Q: What does ωB97M-V/SMD//B3LYP-D4 give for Ge–Si bond oxidation by aqueous H2O2/HF in the GeH3-SiH3 cluster model of SiGe (single-step oxidation, alternative to the lowest path found, 3 added explicit waters, 1 M preassembled etchant) (remark: this method missed its lab check; ωB97M-V's barriers for Ge and SiGe are far above those from measured etch rates)?
A: The Gibbs energy of activation at 25 °C taken as the largest increase from the reactants or any preceding minimum is 131.0 kJ mol⁻¹.